At the r2SCAN level, AgZnGaTe$_3$ in Cm shows an a-axis lattice constant of 14.55 Å, a lattice parameter b of 4.356 Å, a c of 6.300 Å and a β (conventional cell) of 115.6 deg.

At the PBEsol level, the (100) surface of Mg2AgAlS4 in I-42m (8.5 Å film) shows an ionization potential (IP) of 6.27 eV.

According to PBEsol, germanium substituting for mercury in beta-mercury(II) sulfide in F-43m (1 in 16) has a ΔE$_{sub}$ of 0.52 eV.

According to r2SCAN-L, cadmium substituting for tin in ZrIrSn in P-62c (1 in 12) has a D(E) averaged from about 0.4 eV below to about 0.4 eV above E$_F$ of 0.410 states/eV per atom.

According to TM, arsenic substituting for cobalt in Co$_2$AlSi$_2$ in P-3m1 (1 in 12) (remark: doubtful: it includes the strain energy of another functional's geometry) has a ΔE$_{sub}$ of 3.71 eV.

At the rev-vdW-DF2 level, Sr$_4$Pt$_2$Cu$_6$PbAs$_7$ in C2 (close pair) (remark: doubtful: it includes the strain energy of another functional's geometry) shows an E(pair) − E(isolated defects) of -0.134 eV.

At the PET-OMat-S (machine-learned potential) level, tin substituting for silicon in Ti$_2$Mn$_2$Ir$_2$GaSi in P-4m2 (1 in 4) shows a ΔE$_{sub}$ of 1.57 eV.

At the r2SCAN+D3(BJ) level, Zr$_2$Ru$_3$PdSi$_3$ (0 1 0) in Amm2 (10.9 Å film) shows a surface energy of 2.81 J/m^2.

At the PBEsol level, a neutral In-on-As antisite (site 2 of 4) in In5AlAs4Sb2 in P3m1 (36-atom cell, from the pure elements) shows a formation energy E$_f$ of 2.20 eV.

At the HSE06 level, indium substituting for germanium (site 6 of 8) in Ge$_4$Si$_3$ in Cm (1 in 24) shows a theoretical largest energy gap near the Fermi level of 0.746 eV and a theoretical E$_{gap}$ (HOMO-LUMO) of 0.000 eV.

According to HSE06, Sr$_2$CdBiSb in Cmc2$_1$ has a theoretical E$_{gap}$ of 0.73 eV.

At the LDA level, Ni7SiAl8 in Cmmm (middle pair) shows a D(E) averaged from about 0.4 eV below to about 0.4 eV above E$_F$ of 0.329 states/eV per atom.

According to r2SCAN, Ti$_2$CrIr (1 1 0) in Fm-3m (4.3 Å film) has a nearest-neighbor distance averaged over all atoms of 2.571 Å, a geometric slab thickness excluding atomic radii of 2.364 Å and a separation of the closest pair of atoms of 2.528 Å.

At the MACE-MPA-0 (machine-learned potential) level, Mo$_2$RhNi in I4/mmm shows an incompressibility of 252 GPa.

At the r2SCAN level, sulfur substituting for phosphorus in Ag$_2$PO$_4$ in Fddd (1 in 6) (remark: doubtful: it includes the strain energy of another functional's geometry) shows a ΔE$_{sub}$ of 2.57 eV.

At the r2SCAN+D3(BJ) level, Sc$_5$SiS$_5$ (1 0 0) in C2/m (11.0 Å film) shows a theoretical E$_{gap}$ of 0.00 eV.

At the BEEF-vdW level, Ba2ZnAl2 in C2/m shows a D(E) averaged from about 0.4 eV below to about 0.4 eV above E$_F$ of 0.762 states/eV per atom.

At the HSE06 level, Ga substituting for Al (10-fold site) in LaAl in Cmcm (1 in 16) shows a ΔE$_{sub}$ of -0.40 eV.

According to HSE12s, Ta$_3$NbC (1 1 0) in C2/m (6.3 Å film) has a theoretical E$_{gap}$ of 0.00 eV.

According to r2SCAN+rVV10+SOC, Nb substituting for Sc in Mg6LaSc in P4/mmm (1 in 4) (remark: doubtful: it includes the strain energy of another functional's geometry) has a ΔE$_{sub}$ of 1.84 eV.

According to r2SCAN, Pt$_3$NiCuAl$_7$ in Amm2 has a D(E) averaged from about 0.4 eV below to about 0.4 eV above E$_F$ of 0.349 states/eV per atom.

According to r2SCAN, Ir$_2$Pt in Cmcm has a D(E) averaged from about 0.2 eV below to about 0.2 eV above E$_F$ of 1.127 states/eV per atom.

According to PET-MAD-S 1.6+D3(BJ) (machine-learned potential), SrMg$_2$F$_6$ (11-20) in P-31m (7.9 Å film) has a surface energy of 0.89 J/m^2.

At the PBEsol level, SrLa3Li2 in P4/mmm shows a V/N of 32.1 Å3/atom.